{"compound": "electron-induced fragmentation of a free TeH(NiPr2) molecule into TeH + NiPr2⁺ + 2e⁻ with the ion in a rearranged structure", "method": "r2SCAN-D4//ωB97X-D3(BJ)", "remark": "not checked against measurements", "0 K thermochemical limit for the reaction [eV]": 6.11}
{"compound": "Sc-doped antipolar orthorhombic Pbca Hf0.5Zr0.5O2 with 12.5% Sc on the cation sites and 3.12% charge-compensating O vacancies on the O sites", "system": "coherent with the (111) plane of the polar phase at 0% biaxial strain, in its own most stable orientation, one SQS supercell (Hf14Zr14Sc4O62)", "method": "r2SCAN+rVV10", "remark": "not checked against measurements", "min(a_pc, b_pc, c_pc) [Å]": 5.019, "b_pc (a_pc ≤ b_pc ≤ c_pc) [Å]": 5.090, "length of the longest pseudocubic cell edge [Å]": 5.215}
{"compound": "product complex of the gas-phase protolysis W((CH3)3CN)2(N(CH3)2)2 + N2H4 → W((CH3)3CN)2(N(CH3)2)(NH2NH) + HN(CH3)2", "system": "singlet spin state", "method": "ωB97X-D3(BJ)", "r_H–N (bond formed during the reaction) [Å]": 1.03, "Mayer bond order (MBO) of the H–N bond created during the reaction": 0.90}
{"compound": "TiSi2 (titanium disilicide)", "space_group": "P6_222", "system": "cleavage on the (01-12) plane, C40 type, interplanar gap 0.44 Å at the cut, outermost layers holding 1 and 2 Si atoms per cell on the two faces", "method": "DFT (r2SCAN)", "remark": "not checked against measurements; r2SCAN probably overstates the clean faces' magnetism", "relaxed work of separation W_sep in the 1×1 surface cell (both surfaces combined) [J/m^2]": 3.96, "unrelaxed cleavage energy (total for both faces) [J/m^2]": 4.59, "maximum traction under rigid separation [GPa]": 31.1, "opening δ at σ_max [Å]": 0.6, "unrelaxed cleavage energy per broken bond [eV]": 0.59}
{"compound": "H/Ge(111) surface, H-covered everywhere but the reaction site", "system": "reaction I* + H* → HI(g) (recombinative desorption) at two neighbouring top atoms (Ge-I and Sn-H), 1.25 nm² simulation cell", "method": "RPBE//r2SCAN+rVV10", "remark": "r2SCAN+rVV10 missed its lab check on barriers; no saddle was found", "activation energy [eV]": 1.43}
{"compound": "ScAl", "space_group": "Pm-3m", "system": "free-standing 1.52 nm diameter [100] nanowire, 32 atoms per unit cell, composition Al16Sc16", "method": "DFT (r2SCAN)", "remark": "not checked against measurements; magnetic here, unlike the bulk, perhaps spuriously", "energy ΔE above the bulk crystalline phase (T = 0 K) [eV/atom]": 0.492, "surface excess energy based on nominal area at 0 K [J/m^2]": 1.56}
{"compound": "product complex of the gas-phase protolysis MnCp2 + CH3C(O)OH → Mn(CH3C(O)O)Cp + CpH", "system": "sextet", "method": "ωB97X-D3(BJ)", "net Hirshfeld charge on the first reactant moiety [e]": 0.27, "summed atomic spin populations Σρ_spin of the reactant 1 fragment": 4.86}
{"compound": "PtSi (platinum monosilicide)", "space_group": "Pnma", "system": "cleavage on the (101) plane, MnP-type, b < a < c, cleaved between atomic layers 0.78 Å apart, both faces Si-terminated", "method": "DFT (r2SCAN)", "remark": "not checked against measurements; in r2SCAN the structure is unstable, or nearly so, even before it's strained", "relaxed work of separation W_sep in the 1×1 surface cell (both surfaces combined) [J/m^2]": 2.77, "unrelaxed cleavage energy (total for both faces) [J/m^2]": 3.26, "maximum traction under rigid separation [GPa]": 27.8, "opening δ at σ_max [Å]": 0.55, "unrelaxed cleavage energy per broken bond [eV]": 0.50}
{"compound": "amorphous indium gallium zinc oxide with an atomic ratio of In:Ga:Zn = 2:3:1", "system": "O atom (bonded to 1 In, 1 Ga and 2 Zn; 2.67 Å from the defect) at interstitial H (charge -1; as H on metal; nearest metals In at 1.7 Å, Zn at 2.7 Å, Zn at 2.9 Å, Ga at 3.3 Å and Ga at 3.8 Å)", "method": "DFT (r2SCAN)", "remark": "not checked against measurements; a learned potential made the glass; usually not the lowest form at this charge; includes a lasting rearrangement of the glass; without the cell's charged background, about 0.2 eV higher per unit of positive charge; with the core hole its sign may differ", "ΔE_B(O 1s, initial state) with respect to the pristine-film O average [eV]": 0.05, "O 1s BE shift (initial state only, same atom, defective minus pristine) [eV]": -0.47}
{"compound": "YF3 (010) surface", "system": "ligand transfer F* + Sn(acac)2 → acac* + SnF(acac), which hands acac to a top Y atom (originally bonded to 8 F), in-plane supercell area: 1.66 nm2", "method": "rev-vdW-DF2//r2SCAN+rVV10", "remark": "not checked against measurements", "adsorption energy E_ads prior to reaction, with negative values for exothermic adsorption [eV]": -0.90, "energy of reaction between the separated reactants and the separated products [eV]": -0.04, "ΔE from separated reactants to adsorbed products, prior to desorption [eV]": -1.15, "E_des(product) [eV]": 1.11, "energy change of reaction at infinite separation of reactants and products, using the lowest-energy form of the surface found [eV]": -0.24}
{"compound": "amorphous In-Ga oxide (In:Ga = 3:1)", "system": "In atom (bonded to 6 O; 2.00 Å from the defect) at an O vacancy (charge +2; the missing O was bonded to 3 In and 1 Ga; nearest metals In at 2.0 Å, In at 2.0 Å, Ga at 2.2 Å, In at 2.6 Å and Ga at 3.7 Å)", "method": "HSE06 on r2SCAN geometries", "remark": "such values missed their lab check, which had only other elements; a learned potential made the glass", "indium-115 quadrupolar coupling C_Q [MHz]": -193}
{"compound": "zinc-blende gallium(III) arsenide", "space_group": "F-43m", "system": "Ta_Ga defect, defect charge +1, spin magnetic moment 1 μ_B", "method": "DFT (r2SCAN)", "remark": "the force constants are rough; sensitive to a small gap between the defect's levels", "radial force constant k_r between Ta and each of its 4 nearest As neighbours [eV/Å²]": 9.5}
{"compound": "SiO2(101) (α-cristobalite, single SiOH: 4.9 nm⁻²)", "system": "surface O atom (bonded to H and Si, and to Fe of the adsorbate; level with the adsorbate-free surface's top heavy atom) beside the adsorbed product of the step O-H* + Fe(iPr-amd)2 → O-Fe(iPr-amd)* + HiPr-amd (iPr-amd = N,N'-diisopropylacetamidinato), areal coverage of 0.61 per square nanometer", "method": "PBEsol ΔSCF on r2SCAN+rVV10 geometries", "remark": "its lab check passed, but had no case like this; the product may have lower forms; less sure, as electrons probably drifted into a level that the hole pulls down", "O 1s core ionization energy (relative to the vacuum level of the surface with no adsorbate, calibrated using one experimental peak) [eV]": 538.93, "E_B(O 1s) − E_B(substrate O 1s) [eV]": 0.99}
{"compound": "•Si≡(Ge,O,Si) dangling bond near the interface of the HfO2/SiO2/Si0.5Ge0.5(001) stack with the Si0.5Ge0.5 strained to Si", "system": "0.4 Å into the Si0.5Ge0.5 from interface 4, the lower (001) face of Si0.5Ge0.5 against SiO2, total charge 0, reaction: Si-H + H2O → Si-OH + H2", "method": "hybrid DFT (HSE06)", "remark": "one path at one site in one model; the products have a lower arrangement; not checked against measurements", "energy of the transition state relative to the final state [eV]": 1.41}
{"compound": "the gas-phase dissociative ionization e⁻ + MgCp2(OH2) → MgCp(OH2) + Cp⁺ + 2 e⁻", "method": "PBE0-D3(BJ)//ωB97X-D3(BJ)", "remark": "not checked against measurements", "0 K thermochemical limit for the reaction [eV]": 11.48}
{"compound": "antiparallel bilayer CaI2 with AbC AcB stacking", "system": "stacking sequence read from the bottom up, capital letters denote anions", "method": "rev-vdW-DF2", "remark": "not checked against measurements", "valence band edge referenced to the upper vacuum level [eV]": -6.776, "CBM vs. vacuum (top surface) [eV]": -3.089}
{"compound": "clean Al(111)", "system": "band of the Ru-C stretch of C bonded to O and Ru (mixed with the skeletal bend at C bonded to three C and Ru; skeletal bend at Ru bonded to three Al and six C; one mode per cell) at the reacting site after the step Ru(dmbd)(CO)3 → Ru(dmbd)(CO)2* + CO* (dmbd = 2,3-dimethylbutadiene), slab model with a cell area of 1.1 nm²", "method": "r2SCAN+rVV10", "remark": "not checked against measurements; the product may have lower forms", "IR intensity per cell with the field normal to the surface [km/mol]": 1.9}
{"compound": "amorphous In-Ga-Zn oxide (In:Ga:Zn = 1:4:1)", "system": "Ga atom (bonded to 5 O; 3.66 Å from the defect) at an O vacancy holding two H (charge 0; as two H on metals; the missing O was bonded to 3 Ga; nearest metals Ga at 2.1 Å, Ga at 2.3 Å, Ga at 2.9 Å, Zn at 3.0 Å and Ga at 3.2 Å)", "method": "LAK on r2SCAN geometries", "remark": "such values missed their lab check; a learned potential made the glass; includes a lasting rearrangement of the glass", "gallium-71 quadrupolar coupling C_Q [MHz]": -11.7}
{"compound": "rutile stannic oxide", "system": "(Al_Sn + Al_Sn) complex, charge -1, spin 1/2, about Cs symmetry, nucleus: O with 2 Al at 2.11 to 2.16 Å and 1 Sn at 2.21 Å, with the most spin", "method": "r2SCAN on HSE06 geometries", "remark": "in a test radical the isotropic part was over 25% off the all-electron value", "¹⁷O Fermi contact term [MHz]": -98.5, "¹⁷O anisotropic hfi parameter (A∥ − a)/2 [MHz]": -119}
{"compound": "first-order saddle point on the gas-phase ligand-exchange pathway from TaH2I3 + AlH3 to TaH3I2 + AlH2I", "system": "reaction path with spin multiplicity 1", "method": "ωB97X-D3(BJ)", "r(Ta–I) for the bond being broken [Å]": 2.68, "bond order (Mayer) of the Ta–I bond undergoing cleavage": 1.03, "r(Al–H) for the bond being broken [Å]": 1.72, "bond order (Mayer) of the Al–H bond undergoing cleavage": 0.39, "distance between the Ta and H atoms of the bond being made [Å]": 1.87, "forming-bond Ta-H Mayer BO": 0.51}
{"compound": "ordered GeSe0.75S0.25", "space_group": "P-1", "system": "O_Se defect, ordered compound, not a random alloy, Wyckoff site 2i, 3 × Ge at d_avg = 2.56 Å", "method": "r2SCAN+rVV10", "remark": "this charge state isn't settled", "Bader charge on O for defect charge state q = -2 [e]": -1.29}
{"compound": "amorphous indium gallium zinc oxide with an atomic ratio of In:Ga:Zn = 5:1:3", "system": "Zn atom (bonded to 3 O and 1 H; to 4 O without the defect; 1.97 Å from the defect) at an O vacancy holding two H (charge +2; as one H on metal and a hydroxyl; the missing O was bonded to 2 In and 2 Zn; nearest metals In at 1.9 Å, Zn at 2.1 Å, Zn at 2.2 Å, In at 2.6 Å and Zn at 3.7 Å)", "method": "DFT (r2SCAN)", "remark": "not checked against measurements; a learned potential made the glass; without the cell's charged background, about 0.2 eV higher per unit of positive charge; with the core hole its sign may differ", "ΔE_B(Zn 1s, initial state) with respect to the pristine-film Zn average [eV]": 1.11, "Zn 1s BE shift (initial state only, same atom, defective minus pristine) [eV]": 0.77}
{"compound": "thermal ALD of Mo5Si3 on Si-terminated Mo5Si3(110) from MoI4, then SiH2I2", "system": "doses: 10 Pa for 2 s then 100 Pa for 10 s, with 5 s purges", "method": "a mean-field microkinetic model on RPBE//rev-vdW-DF2 (worse than guessing on published processes)", "remark": "this model missed its lab check; growth from the precursor alone may be false; some by-products' volatility is assumed; no growth of Mo5Si3; that may be false, as this functional puts deposition too far uphill", "net growth per cycle of molybdenum at a deposition temperature of 100 °C [atoms/nm²]": 0.00, "net growth per cycle of silicon at a deposition temperature of 100 °C [atoms/nm²]": 0.00, "net growth per cycle of molybdenum at a deposition temperature of 200 °C [atoms/nm²]": 0.00, "net growth per cycle of silicon at a deposition temperature of 200 °C [atoms/nm²]": 0.00, "net growth per cycle of molybdenum at a deposition temperature of 300 °C [atoms/nm²]": 0.032, "net growth per cycle of silicon at a deposition temperature of 300 °C [atoms/nm²]": 0.064}
{"compound": "reaction chd* → cyclo[CH2CHCHCHCHCH]* + H* on Mo(110) precovered with 2.3 (EtCp) per nm²", "system": "1.75 nm² cell, chd: 1,3-cyclohexadiene", "method": "r2SCAN+rVV10//rev-vdW-DF2", "remark": "the same calculation in rev-vdW-DF2 missed its lab check on clean surfaces' barriers; any barrier to entering the layer is left out", "E_TS relative to the gas-phase reactant [eV]": -1.24}
{"compound": "polar orthorhombic hafnium dioxide", "space_group": "Pca2_1", "system": "(Al_Hf + Al_Hf) complex, charge -1, spin 1/2, about C1 symmetry, nucleus: O with 1 Al at 1.87 Å and 2 Hf at 2.15 to 2.26 Å, 2.85 Å from the atom with the most spin", "method": "hybrid DFT (HSE06)", "remark": "this charge is never the stable one; the electron may be partly the host's own", "p-orbital spin population in the atom's PAW sphere [electrons]": 0.027}
{"compound": "C-type yttrium(III) oxide", "system": "(Al_Y + Zr_Y) complex, most stable configuration of each charge state", "method": "hybrid DFT (HSE06)", "remark": "not checked against measurements", "hydrostatic strain-induced shift in formation energy for charge state q = +1 at ΔV/V = -1.5%, with E_F at the valence band maximum [meV]": -222, "hydrostatic strain-induced shift in formation energy for charge state q = +1 at ΔV/V = +1.5%, with E_F at the valence band maximum [meV]": 205, "change in defect formation energy at -2% biaxial strain in the (001) plane, most favorable orientation, charge state +1, Fermi level at the VBM [meV]": -314, "change in defect formation energy at +2% biaxial strain in the (001) plane, most favorable orientation, charge state +1, Fermi level at the VBM [meV]": 282, "strain-induced shift in formation energy for the lowest-energy defect orientation, uniaxial stress along [110], -1% strain, q = +1, E_F = E_VBM [meV]": -119, "strain-induced shift in formation energy for the lowest-energy defect orientation, uniaxial stress along [110], +1% strain, q = +1, E_F = E_VBM [meV]": -17}
{"compound": "splitting of chemisorbed CH3CHCHC into adsorbed CH2CHCHC and a hydrogen adatom on Al-terminated Ni2Al3(10-11)", "method": "harmonic transition-state theory on optB88-vdW//rev-vdW-DF2", "remark": "the same calculation in rev-vdW-DF2 missed its lab check on barriers", "log10 of the rate constant of the forward reaction in s⁻¹ at 200 °C": 2.3, "log10 of the rate constant of the forward reaction in s⁻¹ at 300 °C": 3.9, "log10 of the rate constant of the forward reaction in s⁻¹ at 400 °C": 5.1, "log10(k_rev/s⁻¹) at 300 °C, per site at unit coverages": 0.1}
{"compound": "Al3Ti (titanium trialuminide)", "space_group": "I4/mmm", "system": "Cl on Al's site near Al on Ti's site, D0_22 structure", "method": "r2SCAN + defect scattering theory", "remark": "not checked against measurements", "Tr(Δρ_0)/(3c) (c → 0) [μΩ cm per at.%]": 40.6, "Δρ_0,a/c in the dilute limit [μΩ cm per at.%]": 35.3, "c-axis residual resistivity per atomic percent in the dilute limit [μΩ cm per at.%]": 51.2}
{"compound": "elementary step Si2Cl6* → SiCl2SiCl3* + Cl* on the Si-precovered (7.6 per nm²) Si-terminated IrSi(011) surface, axes b < a < c", "system": "periodic surface cell of 1.57 square nanometres", "method": "harmonic transition-state theory on rev-vdW-DF2", "remark": "this method missed its lab check on clean surfaces' barriers; may be too fast, as any rise to the separated fragments isn't counted", "log10 of the rate constant of the forward reaction in s⁻¹ at 200 °C": 10.4, "log10 of the rate constant of the forward reaction in s⁻¹ at 300 °C": 10.7, "log10 of the rate constant of the forward reaction in s⁻¹ at 400 °C": 10.9, "log10 of the reactive sticking coefficient at 300 °C": -1.7}
{"compound": "zinc adatom on gold (100)", "method": "r2SCAN+rVV10", "shortest adatom–Au bond length at the saddle point of the hop with the lowest activation energy [Å]": 2.48, "saddle-point height over the outermost atom of the clean surface, lowest-energy hopping path [Å]": 1.95, "net Bader charge at the saddle point of the lowest-energy hopping path [e]": 0.38, "unsigned Hirshfeld spin moment of the adatom in the transition state for the easiest hop [μB]": 0.00}
{"compound": "parallel bilayer of CdI2-type ZnBr2 on GaSe midway between AbbA BcA and AbbA CaB stacking", "system": "stacking listed bottom to top, anions in uppercase, layers strained to a common in-plane lattice constant", "method": "HSE06-D3(BJ) on r2SCAN+rVV10 geometries", "remark": "not checked against measurements", "potential step (top vacuum minus bottom vacuum) [mV]": 62.7}
{"compound": "antipolar orthorhombic (Pbca) HfO2 with S on 6.25% of the anion sites", "system": "Hf32O60S4 cell at its equilibrium lattice parameters", "method": "r2SCAN+rVV10", "mean Bader charge on Hf atoms [e]": 2.70, "mean Bader charge on O atoms [e]": -1.36, "mean Bader charge on S atoms [e]": -1.16}